Simulation summary

Sc10Te19 (100) [P4_2/n] was studied in the study of adsorption in HSE06+D4 (starting from r2SCAN+rVV10's structures), where its ΔE_S* (HSE06+D4) equals -0.76 eV.

Within HSE06, cubic pyrochlore Y2Ge2O7 is found to have a calculated Eg^dir of 5.40 eV.

Within r²SCAN, Sr24Hf6O35Se [P1] is found to have a bulk modulus B of 90 GPa.

Within r2SCAN+rVV10, ordered Mg0.8Cd0.2Te (11-20) [P3m1] is found to have a surface energy γ of 0.42 J/m2.